DFT results

A (0 1 0) slab of ordered Zr0.5Ti0.5Si (Pmn2_1) (20.1 Å film) was studied in r2SCAN+D3(BJ), where its density of electronic states g(E) within roughly 0.2 eV on either side of the Fermi level equals 0.437 states/eV per atom. Within PBE, a thin film exposing the (100) face of Mn2AlSb (about 10 Å thick (on the ordered crystal's own axes), with Pb for the outermost Sb) is found to have a density of electronic states g(E) within roughly 0.2 eV on either side of the Fermi level of 0.793 states/eV per atom, a near-EF spin polarization of -45.68 % and a maximum site-projected spin moment of 3.336 μ_B.